compound	case	functional	local magnetic moment in the atomic spheres of the H at 2.14 fs [μB]	local magnetic moment in the atomic spheres of the H at 4.97 fs [μB]	local magnetic moment in the atomic spheres of the H at 9.25 fs [μB]	local magnetic moment in the atomic spheres of the H at 15.4 fs [μB]
initially bare Si(100), with buckled dimers (p(2×2)), then modified (added HF: 3.4 per nm²)	recoil ejection of H from the surface, kick along the outward normal to the H atom, which has 1 H-Si bond to the surface and lies 0.08 Å below the highest atom, 1.18 nm² cell at 0 K, one trajectory after a recoil of 3.698 eV	r2SCAN molecular dynamics	0.00	0.00	0.33	0.36